Simulation summary

1. Hf3TaS2Se6 (space group P2/m), sheet, 1 layer: rev-vdW-DF2 work function Φ 5.08 eV
2. VSn2Se6 (space group R-3, rhombohedral), nanosheet, number of layers: 1: optB88-vdW work function Φ 6.04 eV
3. (100) MnFe8 surface (space group I4/mmm, tetragonal), slab thickness = 8.4 Å: DFT-PBEsol work function Φ 4.08 eV
4. PtNi8 (space group I4/mmm), (100) surface, 15.0 Å film: HSEsol (remark: doubtful: the cells may be in different spin or electronic states, so their differences needn't come from the stated change) work function Φ 4.27 eV
5. (10-10) SrIrZn2 surface (space group R-3m, rhombohedral), slab thickness = 9.9 Å: DFT-HSE06 work function Φ 3.40 eV
6. SrMgAu (space group Pnma), (010) surface, 6.7 Å film: DFT-r2SCAN work function Φ 3.06 eV
7. (101) CuAu-type NbIr surface, slab thickness = 4.6 Å: DFT-r2SCAN (remark: doubtful: the cells may differ in a second way, such as a distortion that only some of them made, so their differences needn't come from the stated change) work function Φ 4.30 eV
8. LaTa2Fe3 (space group P4/mmm), (101) surface, 11.6 Å film: DFT-PBEsol work function Φ 3.69 eV
9. (110) SrNiAl2 surface (space group Cmcm, orthorhombic), slab thickness = 7.7 Å: HLE17 work function Φ 3.05 eV
10. BaRuIrAs2, film with its surfaces parallel to the (100) planes, ~8 Å thick, outermost Ru replaced by Co: DFT-PBEsol work function Φ 3.76 eV
11. (110) HfZrMoZn surface (space group P4mm, tetragonal), slab thickness = 11.9 Å: r2SCAN+SOC work function Φ 4.31 eV
12. ZrSnSe4, Ga_Sn center in a sheet, 16.7% Ga-doped: DFT-PBEsol work function Φ 5.94 eV
13. MgPt2Ga (space group P63/mmc), (10-10) surface, 11.0 Å film: HISS work function Φ 4.47 eV
14. (100) Co3Ni2O8 surface (space group C2/m, monoclinic), slab thickness = 4.4 Å: DFT-PBEsol (remark: doubtful) work function Φ 5.57 eV
15. HfTi4C2N3 (space group C2/m), (001) surface, 19.3 Å film: DFT-PBEsol work function Φ 3.83 eV
16. Ni5GeAs2, film with its surfaces parallel to the (001) planes, ca. 11 Å thick, in the ordered crystal's own setting: DFT-HSE06 work function Φ 5.17 eV
17. (110) MoPt3 surface (space group Pmmm, orthorhombic), slab thickness = 9.0 Å: DFT-HSE06 work function Φ 5.40 eV
18. (100) HfFeP surface (space group Pnma, orthorhombic), slab thickness = 9.3 Å: MS-PBEl work function Φ 4.62 eV
19. (010) SrPt2SnAs surface (space group P21/m, monoclinic), slab thickness = 6.7 Å: DFT-PBEsol work function Φ 3.92 eV
20. (001) orthorhombic CV2 surface, slab thickness = 10.0 Å: DFT-PBEsol work function Φ 3.38 eV
21. (0001) Mg4Pt3 surface (space group R-3m, rhombohedral), slab thickness = 7.1 Å: DFT-r2SCAN work function Φ 3.19 eV
22. Fe6PtPdNi2 (space group P4mm), (110) surface, 7.5 Å film: DFT-PBEsol work function Φ 4.81 eV
23. (010) Sr6Zn5Al surface (space group Cmmm, orthorhombic), slab thickness = 16.2 Å: DFT-HSE06 work function Φ 2.77 eV
24. (110) ZrTa3Ga2 surface (space group Fmm2, orthorhombic), slab thickness = 4.5 Å: HISS work function Φ 4.01 eV
25. (110) Ta5W4Al surface (space group P4/mmm, tetragonal), slab thickness = 9.2 Å: GAM work function Φ 4.71 eV
26. (100) Sr2Cu3O5 surface (space group Cmmm, orthorhombic), slab thickness = 3.9 Å: r2SCAN+D3(BJ) work function Φ 4.26 eV
27. (010) MgSn5Te6 surface (space group C2/m, monoclinic), slab thickness = 6.6 Å: rVV10 work function Φ 4.59 eV
28. (110) Y2CoZn surface (space group P4/mmm, tetragonal), slab thickness = 4.8 Å: BLYP work function Φ 2.10 eV
29. ZrTaC2 (space group Pmmn), (010) surface, 9.1 Å film: DFT-HSE06 work function Φ 3.43 eV
30. Pt3Pd2Zn4 (space group P-3m1), (0001) surface, 8.0 Å film: DFT-HSE06 (remark: doubtful) work function Φ 4.92 eV
31. (11-20) TiMo2 surface (space group P-3m1, trigonal), slab thickness = 8.8 Å: DFT-HSE06 work function Φ 4.46 eV
32. (001) MgTi4N5 surface (space group Immm, orthorhombic), slab thickness = 22.4 Å: DFT-HSE06 work function Φ 3.16 eV